{"formula": "tetragonal yttrium indium hydride Y₂InH₂", "sg": "I4/mmm, No. 139", "xc": "r2SCAN", "net moment [μB/atom]": 0.00}
{"formula": "orthorhombic mercury zirconium chloride Hg₄ZrCl₅", "sg": "Cmmm, No. 65", "xc": "r2SCAN+rVV10", "net moment [μB/atom]": 0.00}
{"formula": "Na2Ba3Te2F4", "sg": "I4/mmm", "xc": "r2SCAN+rVV10", "net moment [μB/atom]": 0.00}
{"formula": "hexagonal calcium nickel arsenide CaNiAs", "sg": "P6₃/mmc, No. 194", "xc": "PBEsol", "net moment [μB/atom]": 0.00}
{"formula": "hexagonal scandium vanadium boride ScVB₄", "sg": "P6/mmm, No. 191", "xc": "r2SCAN", "net moment [μB/atom]": 0.00}
{"formula": "orthorhombic intermetallic IrGa₂", "sg": "Cmcm, No. 63", "xc": "r2SCAN", "net moment [μB/atom]": 0.00}
{"formula": "tetragonal protactinium palladium germanide PaPd₂Ge₂", "sg": "I4/mmm, No. 139", "xc": "r2SCAN", "net moment [μB/atom]": 0.00}
{"formula": "hexagonal potassium gallium germanide K₂Ga₆Ge", "sg": "P6/m, No. 175", "xc": "PBE", "net moment [μB/atom]": 0.00}
{"formula": "triclinic BeSbHBO₄(OH)", "sg": "P1, No. 1", "xc": "r2SCAN+rVV10", "net moment [μB/atom]": 0.00}
{"formula": "hexagonal KMoON", "sg": "P6₃mc, No. 186", "xc": "r2SCAN+rVV10", "net moment [μB/atom]": 0.00}
{"formula": "orthorhombic GeTe (germanium telluride)", "sg": "Pmc2₁, No. 26", "xc": "r2SCAN+D4", "net moment [μB/atom]": 0.00}
{"formula": "monoclinic K₂Ge₂Se₅", "sg": "C2/c, No. 15", "xc": "r2SCAN+rVV10", "net moment [μB/atom]": 0.00}
{"formula": "rhombohedral rubidium calcium iodide RbCaI₃", "sg": "R3c, No. 161", "xc": "r2SCAN+rVV10", "net moment [μB/atom]": 0.00}
{"formula": "orthorhombic sodium gold antimonide Na₂AuSb", "sg": "Cmcm, No. 63", "xc": "r2SCAN+rVV10", "net moment [μB/atom]": 0.00}
{"formula": "rhombohedral lead gallium tantalum oxide Pb₂GaTaO₆", "sg": "R3, No. 146", "xc": "r2SCAN", "net moment [μB/atom]": 0.00}
{"formula": "tetragonal potassium nickel antimonide KNi₂Sb₂", "sg": "I4/mmm, No. 139", "xc": "r2SCAN", "net moment [μB/atom]": 0.00}
{"formula": "monoclinic ScSn₂SbO₈", "sg": "P2, No. 3", "xc": "r2SCAN", "net moment [μB/atom]": 0.00}
{"formula": "trigonal calcium magnesium phosphide CaMg₂P₂", "sg": "P-3m1, No. 164", "xc": "r2SCAN+rVV10", "net moment [μB/atom]": 0.00}
{"formula": "monoclinic HoCO₂N", "sg": "Cc, No. 9", "xc": "r2SCAN", "remark": "4f moments left out", "net moment [μB/atom]": 0.00}
{"formula": "monoclinic Li₄(BH₄)Cl₃", "sg": "Cc, No. 9", "xc": "r2SCAN", "net moment [μB/atom]": 0.00}
{"formula": "monoclinic NbSe₂Br₂", "sg": "C2/m, No. 12", "xc": "optB86b-vdW", "net moment [μB/atom]": 0.00}
{"formula": "Mn2SnS3", "sg": "P-3m1", "xc": "r2SCAN+rVV10", "net moment [μB/atom]": 0.00}
{"formula": "KGeAs", "sg": "P63mc", "xc": "r2SCAN", "net moment [μB/atom]": 0.00}
{"formula": "orthorhombic Sr₃Si₃H₂", "sg": "Cmcm, No. 63", "xc": "PBEsol", "net moment [μB/atom]": 0.00}